r2SCAN+rVV10 run on C8H16Cl3N4S2Sb (space group P-1) finished: electrons per atom (filled shells, Sb 5p) = 1.9, band centre from the valence band top (filled shells, Sb 5p) = -3.33 eV, electrons per atom (filled shells, C 2p) = 2.7, band centre from the valence band top (filled shells, C 2p) = -5.59 eV, electrons per atom (filled shells, S 3p) = 4.3, band centre from the valence band top (filled shells, S 3p) = -2.24 eV
r²SCAN run on Sr2PuHfN4 (space group P2/m) finished: electrons per atom (filled shells, N 2p) = 4.3, band centre from the Fermi level (filled shells, N 2p) = -2.78 eV
r²SCAN run on Y3Cu3Sb4 (space group I-43d) finished: electrons per atom (filled shells, Sb 5p) = 3.9, band centre from the valence band top (filled shells, Sb 5p) = -2.88 eV
r²SCAN run on TaW (space group P21/m) finished: electrons per atom (filled shells, Ta 5d) = 4.0, band centre from the Fermi level (filled shells, Ta 5d) = -2.07 eV, electrons per atom (filled shells, W 5d) = 5.0, band centre from the Fermi level (filled shells, W 5d) = -2.27 eV
r2SCAN+rVV10 run on C16H22ORu (space group P-1) finished: electrons per atom (filled shells, O 2p) = 4.4, band centre from the valence band top (filled shells, O 2p) = -6.42 eV
r²SCAN run on Mn2NiPd5 (space group I4/mmm) finished: electrons per atom (filled shells, Mn 3d) = 5.5, band centre from the Fermi level (filled shells, Mn 3d) = -2.83 eV, electrons per atom (filled shells, Ni 3d) = 8.8, band centre from the Fermi level (filled shells, Ni 3d) = -1.70 eV, electrons per atom (filled shells, Pd 4d) = 9.4, band centre from the Fermi level (filled shells, Pd 4d) = -2.93 eV
r²SCAN run on YFeB14 (space group Imma) finished: electrons per atom (filled shells, Y 4d) = 1.8, band centre from the Fermi level (filled shells, Y 4d) = -5.16 eV, electrons per atom (filled shells, Fe 3d) = 6.6, band centre from the Fermi level (filled shells, Fe 3d) = -3.22 eV, electrons per atom (filled shells, B 2p) = 2.4, band centre from the Fermi level (filled shells, B 2p) = -6.40 eV
r²SCAN run on Mg5In6Ga (space group Immm) finished: electrons per atom (filled shells, Ga 4p) = 2.1, band centre from the Fermi level (filled shells, Ga 4p) = -3.47 eV
r2SCAN+rVV10 run on RbCu3Se2 (space group P-3m1) finished: electrons per atom (filled shells, Rb 4p) = 6.0, band centre from the valence band top (filled shells, Rb 4p) = -11.12 eV, electrons per atom (filled shells, Cu 3d) = 9.8, band centre from the valence band top (filled shells, Cu 3d) = -2.19 eV, electrons per atom (filled shells, Se 4p) = 4.9, band centre from the valence band top (filled shells, Se 4p) = -3.18 eV
r²SCAN run on Sr2Pd3AlSn4 (space group P-4m2) finished: electrons per atom (filled shells, Sn 5p) = 3.0, band centre from the Fermi level (filled shells, Sn 5p) = -2.80 eV
r²SCAN run on Y2Si3O3N4 (space group P-421m) finished: electrons per atom (filled shells, Y 4d) = 1.2, band centre from the valence band top (filled shells, Y 4d) = -3.25 eV, electrons per atom (filled shells, Si 3p) = 1.0, band centre from the valence band top (filled shells, Si 3p) = -4.79 eV, electrons per atom (filled shells, O 2p) = 5.0, band centre from the valence band top (filled shells, O 2p) = -4.63 eV
r²SCAN run on CaY2CSb (space group P4/mmm) finished: electrons per atom (filled shells, Y 4d) = 2.1, electrons per atom (filled shells, C 2p) = 3.6, band centre from the Fermi level (filled shells, C 2p) = -2.35 eV, electrons per atom (filled shells, Sb 5s) = 1.6, band centre from the Fermi level (filled shells, Sb 5s) = -10.14 eV, electrons per atom (filled shells, Sb 5p) = 4.1
r2SCAN+rVV10 run on InGe6Se8 (space group R-3) finished: electrons per atom (filled shells, Se 4p) = 4.3, band centre from the Fermi level (filled shells, Se 4p) = -2.80 eV
r²SCAN run on Pd9AgAl2 (space group P4/mmm) finished: electrons per atom (filled shells, Pd 4d) = 9.3, band centre from the Fermi level (filled shells, Pd 4d) = -2.69 eV, electrons per atom (filled shells, Ag 4d) = 9.8, band centre from the Fermi level (filled shells, Ag 4d) = -4.46 eV, electrons per atom (filled shells, Al 3p) = 1.9, band centre from the Fermi level (filled shells, Al 3p) = -3.96 eV
r²SCAN run on Pt3Zn (space group I4/mmm) finished: electrons per atom (filled shells, Pt 5d) = 9.1, band centre from the Fermi level (filled shells, Pt 5d) = -3.39 eV, electrons per atom (filled shells, Zn 3d) = 10, band centre from the Fermi level (filled shells, Zn 3d) = -7.21 eV
r²SCAN run on TiTaNb14 (space group Cmmm) finished: electrons per atom (filled shells, Ti 3d) = 2.7, band centre from the Fermi level (filled shells, Ti 3d) = -1.25 eV, electrons per atom (filled shells, Ta 5d) = 3.9, band centre from the Fermi level (filled shells, Ta 5d) = -1.65 eV, electrons per atom (filled shells, Nb 4d) = 4.3, band centre from the Fermi level (filled shells, Nb 4d) = -1.64 eV
r²SCAN run on Y4RuGa (space group C2/c) finished: electrons per atom (filled shells, Ga 4p) = 2.6, band centre from the Fermi level (filled shells, Ga 4p) = -1.48 eV
r²SCAN run on uranyl divanadate (space group P21/c) finished: electrons per atom (filled shells, O 2p) = 4.5, band centre from the valence band top (filled shells, O 2p) = -2.31 eV
r²SCAN run on clathrate-I Ba4Au3Si20 finished: electrons per atom (filled shells, Ba 5p) = 6.0, band centre from the Fermi level (filled shells, Ba 5p) = -14.02 eV, electrons per atom (filled shells, Au 5d) = 9.6, band centre from the Fermi level (filled shells, Au 5d) = -5.16 eV, electrons per atom (filled shells, Si 3p) = 3.0, band centre from the Fermi level (filled shells, Si 3p) = -3.69 eV
r²SCAN run on Sc5Ni4Zn (space group P4/mmm) finished: electrons per atom (filled shells, Sc 3d) = 2.0, band centre from the Fermi level (filled shells, Sc 3d) = -2.08 eV, electrons per atom (filled shells, Ni 3d) = 8.9, band centre from the Fermi level (filled shells, Ni 3d) = -2.11 eV, electrons per atom (filled shells, Zn 3d) = 9.9, band centre from the Fermi level (filled shells, Zn 3d) = -7.24 eV
r2SCAN+rVV10 run on NaBaNbS4 (space group P21/c) finished: electrons per atom (filled shells, Ba 5p) = 6.0, band centre from the valence band top (filled shells, Ba 5p) = -11.63 eV, electrons per atom (filled shells, Nb 4d) = 3.9, electrons per atom (filled shells, S 3p) = 4.8, band centre from the valence band top (filled shells, S 3p) = -1.55 eV
r²SCAN run on Cs3CuF6 (space group C2/m) finished: electrons per atom (filled shells, Cs 5p) = 5.9, band centre from the valence band top (filled shells, Cs 5p) = -5.46 eV, electrons per atom (filled shells, Cu 3d) = 8.7, band centre from the valence band top (filled shells, Cu 3d) = -2.94 eV, electrons per atom (filled shells, F 2p) = 5.7, band centre from the valence band top (filled shells, F 2p) = -1.62 eV
r²SCAN run on CsCl-type TiBe finished: electrons per atom (filled shells, Ti 3d) = 2.8, band centre from the Fermi level (filled shells, Ti 3d) = -1.59 eV
r²SCAN run on Rb8In11 (space group R-3c) finished: electrons per atom (filled shells, Rb 4p) = 6.0, band centre from the Fermi level (filled shells, Rb 4p) = -13.24 eV, electrons per atom (filled shells, In 5s) = 1.3, band centre from the Fermi level (filled shells, In 5s) = -5.07 eV, electrons per atom (filled shells, In 5p) = 2.1, band centre from the Fermi level (filled shells, In 5p) = -2.43 eV